First-principles data

compound	symmetry	system	experiment	functional	remark	CBM depth below vacuum [eV]
zinc-blende aluminum arsenide	-	(110) facet, 10.1 Å thin film	AlAs (F-43m): electron affinity = 3.56 eV	LDA	-	4.81
rhombohedral ordered In0.5Ga0.5S0.5Se0.5	No. 160	atomically thin sheet, 2-layer	-	PBE+D3(BJ)	doubtful	4.69